gaseous SiH2Ph⁻, singlet, anion of: dihydrido(phenyl)silicon by ωB97X-D3(BJ) → Hirshfeld charge q(Si) -0.27 e, Hirshfeld charge per terminal H on the central Si atom -0.15 e, Hirshfeld charge on the phenyl ligand -0.43 e
chromium-doped tetragonal ZrO2 (space group P42/nmc) with Cr on 12.5% of its cation sites and compensating vacancies on 3.12% of its O sites, σ = 0, single SQS configuration, Zr28Cr4O62 by r2SCAN+rVV10 (remark: the tetragonal cell is distorted, and is tetragonal only on average) → ECN of Cr 5.3, average bond length l_av of Cr 1.985 angstrom, ECN of Zr 6.6, average bond length l_av of Zr 2.143 angstrom, ECN of O 3.3, average bond length l_av of O 2.124 angstrom
the reaction Ru(CH2C(CH)CH2)(CO)3* → Ru(CO)3* + CH2C(CH)CH2* on Ru(10-15) by optB88-vdW//rev-vdW-DF2 (remark: this method puts whole depositions too far uphill) → surface reaction energy ΔE, each adsorbate in its own cell -0.38 eV
diamond cubic Si [Fd-3m], interstitial Cl, charge +1, C2 symmetry, atom: the defect's Cl, with 2 Si as neighbours by r2SCAN meta-GGA (remark: further local modes may be missing) → highest local vibrational mode (LVM) frequency with only this atom allowed to move 409 1/cm, single-atom vibrational frequency along the axis of intermediate stiffness with all other atoms frozen 229 1/cm, single-atom vibrational frequency in the softest direction with all other atoms frozen 83 1/cm, highest local vibrational mode (LVM) frequency with only this atom allowed to move (64-site supercell, single-k-point sampling) 407 1/cm